formula	space group	system	method	result
Li$_{2}$HfBr$_{6}$	#162	neutral interstitial F atom (F$_{i}$), simulation box of 27 atoms	DD-PBE0	calculated widest gap in the density of states around E$_{F}$ 2.524 eV; calculated E$_{LUMO}$ − E$_{HOMO}$ 2.385 eV; total magnetic moment per cell 1 Bohr magnetons; highest spin magnetic moment among all atomic sites 0.463 Bohr magnetons
In$_{3}$Ga$_{2}$As$_{4}$Sb(11-20)	#160	4.2 Å thin film	HISS	calculated minimum direct band gap 2.385 eV
Mg$_{6}$Pt$_{2}$Ag(10-10)	#164	15.9 Å thin film	HSE06	calculated VBM–CBM gap 0.00 eV
Au$_{2}$Bi$_{2}$O$_{2}$SeS	#74	-	PBEsol	volume per atom 18.6 Å³ per atom